Calculated properties

1. monoclinic hafnium dioxide (P2<sub>1</sub>/c, #14), Tc on the Hf site, μ<sub>tot</sub>(q = -3) = 0 μB, μ<sub>tot</sub>(q = -4) = 1 μB, q = -3 in a metastable atomic configuration: hybrid DFT (HSE06) (remark: one charge is never the lowest (negative U); a lower electronic state was found; such energies were too low in their lab check) vertical emission energy if radiative (electron capture at charge -3) 0.70 eV, vertical photoionization energy (electron release from charge -4) 2.77 eV